Calculated properties

compound  symmetry  functional  result
Bi2PZr6  P-62m  r2SCAN  V_zz at the Bi nucleus 3.46 ×10²¹ V/m²; asymmetry parameter of the electric field gradient at Bi 0.00; absolute value of eQV_zz/h at the bismuth nucleus 35.3 MHz; frequency of the uppermost Bi NQR line 5.89 MHz; V_zz at the P nucleus -2.02 ×10²¹ V/m²; asymmetry parameter of the electric field gradient at P 0.00
BiPd6V  P4/mmm  r2SCAN  V_zz at the V nucleus -1.84 ×10²¹ V/m²; asymmetry parameter of the electric field gradient at V 0.00; absolute value of eQV_zz/h at the vanadium nucleus 2.32 MHz; frequency of the uppermost V NQR line 0.496 MHz; V_zz at the Bi nucleus 4.92 ×10²¹ V/m²; asymmetry parameter of the electric field gradient at Bi 0.00
In3RhY8  P6_3mc  r2SCAN  V_zz at the Rh nucleus 3.17 ×10²¹ V/m²; asymmetry parameter of the electric field gradient at Rh 0.00; V_zz at the In nucleus 5.35 ×10²¹ V/m²; asymmetry parameter of the electric field gradient at In 0.76; absolute value of eQV_zz/h at the indium nucleus 99.8 MHz; frequency of the uppermost In NQR line 15.8 MHz
GaNOZn  Pmc2_1  r2SCAN  V_zz at the Zn nucleus 7.78 ×10²¹ V/m²; asymmetry parameter of the electric field gradient at Zn 0.98; absolute value of eQV_zz/h at the zinc nucleus 23.0 MHz; frequency of the uppermost Zn NQR line 6.09 MHz; V_zz at the Ga nucleus -10.7 ×10²¹ V/m²; asymmetry parameter of the electric field gradient at Ga 0.41
Cr6Ir5Rh  Immm  r2SCAN  V_zz at the Rh nucleus 4.01 ×10²¹ V/m²; asymmetry parameter of the electric field gradient at Rh 0.03
Sr2Cu5F14  C2/c  r²SCAN+U  V_zz at the Sr nucleus -2.75 ×10²¹ V/m²; asymmetry parameter of the electric field gradient at Sr 0.57; absolute value of eQV_zz/h at the strontium nucleus 20.3 MHz; frequency of the uppermost Sr NQR line 3.29 MHz
Ru3SiY2  P6_3/mmc  r2SCAN  V_zz at the Y nucleus 0.99 ×10²¹ V/m²; asymmetry parameter of the electric field gradient at Y 0.00; V_zz at the Ru nucleus -7.95 ×10²¹ V/m²; asymmetry parameter of the electric field gradient at Ru 0.78; absolute value of eQV_zz/h at the ruthenium nucleus 88.4 MHz; frequency of the uppermost Ru NQR line 24.3 MHz
Ir6LaSn4  P-6m2  r2SCAN  V_zz at the La nucleus -7.03 ×10²¹ V/m²; asymmetry parameter of the electric field gradient at La 0.00; absolute value of eQV_zz/h at the lanthanum nucleus 35.0 MHz; frequency of the uppermost La NQR line 7.50 MHz
In3Te6Y  P2_1/m  r²SCAN+rVV10  V_zz at the Y nucleus 2.30 ×10²¹ V/m²; asymmetry parameter of the electric field gradient at Y 0.57
K3MgMn2Cl9  P-3m1  r²SCAN+U+rVV10  V_zz at the Mg nucleus 0.012 ×10²¹ V/m²; asymmetry parameter of the electric field gradient at Mg 0.00; absolute value of eQV_zz/h at the magnesium nucleus 0.057 MHz; frequency of the uppermost Mg NQR line 0.017 MHz; V_zz at the Mn nucleus -0.011 ×10²¹ V/m²; asymmetry parameter of the electric field gradient at Mn 0.00
Cl3Pu  R-3  r²SCAN+rVV10  V_zz at the Cl nucleus -3.91 ×10²¹ V/m²; asymmetry parameter of the electric field gradient at Cl 0.54; absolute value of eQV_zz/h at the chlorine nucleus 7.73 MHz; frequency of the uppermost Cl NQR line 4.05 MHz
Al3Au2Y2  C2/m  r2SCAN  V_zz at the Y nucleus -3.22 ×10²¹ V/m²; asymmetry parameter of the electric field gradient at Y 0.99